{"compound": "PtS2", "space_group": "P-3m1", "system": "+3% uniaxial strain along [1-100]", "method": "optB88-vdW", "wavenumber of the lowest-lying optical phonon at the Brillouin zone centre (negative if imaginary) [cm-1]": 278.8}